With HISS, we obtain for interstitial molecular O2 in amorphous gallium zinc oxide (Ga:Zn = 1:2) (remark: a learned potential made the glass; not checked against measurements; it may sooner change its charge at most sites; a lower hop is often missed; one hop doesn't show how mobile it is; the sites that gave a value needn't be typical) a standard deviation over sites beside voids of the lowest single-hop barrier (charge 0, O2 moves to another place) of 0.80 eV.
Calculations on interstitial molecular H2 in amorphous gallium zinc oxide (Ga:Zn = 2:1) with HISS (remark: a learned potential made the glass; not checked against measurements) yield a standard deviation over sites beside voids of the lowest single-hop barrier (charge 0, H2 moves to another place) of 0.41 eV.